DFT (r2SCAN) run on Co₂Ho₃Ge₃ [#63] (remark: 4f moments left out) finished: log moment slope with log volume = 1.53, hydrostatic bulk modulus = 102 GPa